{"formula": "CHOH(a) → CH(a) + OH(a) on the ruthenium (10-15) surface", "xc": "optB88-vdW//rev-vdW-DF2", "remark": "the same calculation in rev-vdW-DF2 missed its lab check", "forward barrier E_a,fwd, referenced to the adsorbed reactant [eV]": 0.50}